We ran hybrid DFT (HSE06) on Sr3BiS4 (100) (#139) (film thickness 12.0 Å) and found that its density of states within about 0.2 eV of the Fermi level is 0.220 states/eV per atom.